Calculated properties

r2SCAN+U predicts that BiNiIrO<sub>6</sub> (P4<sub>2</sub>nm) (at T = 600 K) has a phonon thermal conductivity along the a axis of 5.0 W/(m·K), a κ<sub>ph</sub> ∥ b of 5.0 W/(m·K) and a c-axis lattice thermal conductivity of 5.5 W/(m·K).
r2SCAN+rVV10 predicts that AgInSeS (Cc) (at T = 300 K) has a lattice contribution to the thermal conductivity of 0.48 W/(m·K), a κ<sub>L</sub> (isotopically pure) of 0.49 W/(m·K), a lattice thermal conductivity at a grain size of 100 nm of 0.44 W/(m·K), a lattice contribution to the thermal diffusivity of 0.32 mm²/s, a volumetric heat capacity at constant volume of 1.52 MJ/(m³ K) and a heat-capacity-weighted anharmonic linewidth-to-frequency ratio in percent of 5.7.
r2SCAN+rVV10 gives Cd3PCl3 (P-3m1) (at 300 K) a phonon thermal conductivity along the a axis of 0.98 W/(m·K), a κ<sub>ph</sub> ∥ b of 0.98 W/(m·K) and a c-axis lattice thermal conductivity of 0.63 W/(m·K).
r2SCAN gives La<sub>3</sub>MnFeS<sub>7</sub> (P6<sub>3</sub>) (at T = 600 K) a lattice contribution to the thermal conductivity of 0.95 W/(m·K), a κ<sub>L</sub> (isotopically pure) of 0.95 W/(m·K), a lattice thermal conductivity at a grain size of 100 nm of 0.81 W/(m·K), a lattice contribution to the thermal diffusivity of 0.53 mm²/s, a volumetric heat capacity at constant volume of 1.77 MJ/(m³ K) and a heat-capacity-weighted anharmonic linewidth-to-frequency ratio in percent of 6.1.
r2SCAN+U predicts that FeCr2O4 (I41/amd) (at 600 K) has a lattice contribution to the thermal conductivity of 8.4 W/(m·K), a κ<sub>L</sub> (isotopically pure) of 8.4 W/(m·K), a lattice thermal conductivity at a grain size of 100 nm of 5.6 W/(m·K), a lattice contribution to the thermal diffusivity of 2.3 mm²/s, a volumetric heat capacity at constant volume of 3.60 MJ/(m³ K) and a heat-capacity-weighted anharmonic linewidth-to-frequency ratio in percent of 2.2.
r2SCAN predicts that Hf<sub>2</sub>ZrN<sub>4</sub> (Cmcm) (at T = 600 K) has a lattice contribution to the thermal conductivity of 5.9 W/(m·K), a κ<sub>L</sub> (isotopically pure) of 5.9 W/(m·K), a lattice thermal conductivity at a grain size of 100 nm of 4.9 W/(m·K), a lattice contribution to the thermal diffusivity of 1.8 mm²/s, a volumetric heat capacity at constant volume of 3.20 MJ/(m³ K) and a heat-capacity-weighted anharmonic linewidth-to-frequency ratio in percent of 3.9.
r2SCAN predicts that lead-tin yellow type I (Pb<sub>2</sub>SnO<sub>4</sub>) (P4<sub>2</sub>/mbc) (at T = 300 K) has a phonon thermal conductivity along the a axis of 2.6 W/(m·K), a κ<sub>ph</sub> ∥ b of 2.6 W/(m·K) and a c-axis lattice thermal conductivity of 4.7 W/(m·K).
r2SCAN predicts that Sr2Pd3O8 (R-3m) (at 600 K) has a lattice contribution to the thermal conductivity of 8.9 W/(m·K), a κ<sub>L</sub> (isotopically pure) of 9.0 W/(m·K), a lattice thermal conductivity at a grain size of 100 nm of 6.2 W/(m·K), a lattice contribution to the thermal diffusivity of 3.3 mm²/s, a volumetric heat capacity at constant volume of 2.75 MJ/(m³ K) and a heat-capacity-weighted anharmonic linewidth-to-frequency ratio in percent of 1.5.
r2SCAN gives Er<sub>2</sub>O<sub>2</sub>(CN<sub>2</sub>) (P-3m1) (at T = 600 K) a phonon thermal conductivity along the a axis of 4.6 W/(m·K), a κ<sub>ph</sub> ∥ b of 4.6 W/(m·K) and a c-axis lattice thermal conductivity of 3.0 W/(m·K).
r2SCAN predicts that MgBe<sub>2</sub>P<sub>2</sub> (P-3m1) (at T = 600 K) has a lattice contribution to the thermal conductivity of 6.0 W/(m·K), a κ<sub>L</sub> (isotopically pure) of 6.1 W/(m·K), a lattice thermal conductivity at a grain size of 100 nm of 5.1 W/(m·K), a lattice contribution to the thermal diffusivity of 2.2 mm²/s, a volumetric heat capacity at constant volume of 2.73 MJ/(m³ K) and a heat-capacity-weighted anharmonic linewidth-to-frequency ratio in percent of 2.8.
r2SCAN+rVV10 predicts that Cu2CrS4 (P-42m) (at 300 K) has a lattice contribution to the thermal conductivity of 8.7 W/(m·K), a κ<sub>L</sub> (isotopically pure) of 8.8 W/(m·K), a lattice thermal conductivity at a grain size of 100 nm of 5.3 W/(m·K), a lattice contribution to the thermal diffusivity of 4.8 mm²/s, a volumetric heat capacity at constant volume of 1.81 MJ/(m³ K) and a heat-capacity-weighted anharmonic linewidth-to-frequency ratio in percent of 1.3.
r2SCAN gives CuAl2Cr3S8 (R3m) (at 300 K) a lattice contribution to the thermal conductivity of 12 W/(m·K), a κ<sub>L</sub> (isotopically pure) of 12 W/(m·K), a lattice thermal conductivity at a grain size of 100 nm of 4.6 W/(m·K), a lattice contribution to the thermal diffusivity of 5.8 mm²/s, a volumetric heat capacity at constant volume of 2.05 MJ/(m³ K) and a heat-capacity-weighted anharmonic linewidth-to-frequency ratio in percent of 0.86.